First-principles data

* CsKCa2As2 (space group P4mm): DFT (LDA) V/N 32.7 Å³ per atom
* GeLuS (space group P4/nmm, #129): SG4 V/N 19.0 Å³ per atom
* Ca2Cu4SeS3 (space group Cm): DFT-r2SCAN V/N 17.7 Å³ per atom
* KSrRhH6 (space group F-43m), +1% biaxial strain in the (110) plane: DFT-PBEsol V/N 12.7 Å³ per atom